DFT results

| Compound | Case | Method | Remark | Result |
|---|---|---|---|---|
| α-aluminum(III) oxide | Zn_Al–C_Al complex | HSE06 | C_Al–Zn_Al(-6) has rearranged away from the named sites; the host may rearrange around C_Al–Zn_Al(-6); C_Al–Zn_Al(-6) may not be converged | metastable E(−5/−6) - E_VBM 6.21 eV; metastable E_CBM - E(−5/−6) 1.90 eV |
| monoclinic hafnium(IV) oxide | N_i–Ti_Hf complex | r²SCAN | Ti_Hf–N_i can rearrange into a lower defect | metastable E(+4/+3) - E_VBM -0.51 eV; metastable E(+1/0) - E_VBM 1.95 eV; metastable E(0/−1) - E_VBM 1.79 eV; metastable E(−1/−2) - E_VBM 3.39 eV |
| hexagonal lanthanum sesquioxide | V_La–Ge_La complex | HSE06 | the host may rearrange around Ge_La–v_La(0); Ge_La–v_La can rearrange into a lower defect | metastable E(0/−1) - E_VBM 1.67 eV; metastable E_CBM - E(0/−1) 3.64 eV |
| m-zirconium(IV) oxide | Si_Zr–N_O complex | HSE06 | the host may rearrange around N_O–Si_Zr(+7); N_O–Si_Zr(+7) may not be converged | metastable E(+7/+6) - E_VBM 1.24 eV; metastable E_CBM - E(+7/+6) 3.97 eV |